Q: What does DFT-r2SCAN give for ordered In0.5Ga0.5Te [C2/m]?
A: The mean distance between the indium site and the 6 closest atoms is 3.061 Å.

Task: estimate the PET-OMAD-S (machine-learned potential) result for Sn3CGe2 [I-4m2] (+1.5% uniaxial strain along [110]).
Answer: cell volume per atom 23.9 A^3/atom